rhombohedral Bi2Te3 in R-3m, Sc substituting for Bi, 1 in 14 | PET-OMat-S (machine-learned potential) (remark: doubtful: it includes the strain energy of another functional's geometry) | substitutional energy -2.40 eV